First-principles data

cubic AgMg in Pm-3m, No. 221 | revPBE | DOS within ~0.2 eV of EF 0.292 states/eV per atom | Fermi-surface average of vF 12.69 10⁵ m/s